Simulation summary

## Na₂CaZn₂O₄ (space group #12), neutral oxygen monovacancy (next to 1 Zn), 27-atom cell
r2SCAN results
maximum host-atom displacement: 0.241 Å

## Ti5In3 (space group P63/mcm), neutral N interstitial, 32-atom cell
r2SCAN results
maximum host-atom displacement: 0.127 Å

## Y₈Ge₅Te (space group #82), neutral carbon interstitial, 28-atom cell
r2SCAN results
maximum host-atom displacement: 0.680 Å

## Ba₈IrO₂ (space group #2), neutral barium monovacancy (11-fold site), 33-atom cell
r2SCAN results
maximum host-atom displacement: 1.608 Å

## LaAg2Al3 (space group P6/mmm), neutral Al interstitial, 36-atom cell
r2SCAN results
maximum host-atom displacement: 3.555 Å

## Ba₈Sb₅Te (space group #82), neutral nitrogen interstitial, 28-atom cell
r2SCAN results
maximum host-atom displacement: 0.397 Å

## Sc₄Pt₂PdAg (space group #166), neutral platinum-on-scandium antisite (14-fold site), 32-atom cell
r2SCAN results
maximum host-atom displacement: 0.299 Å

## Cd4SnGeO8 (space group C2/m), neutral Ge interstitial, 28-atom cell
r2SCAN results
maximum host-atom displacement: 1.800 Å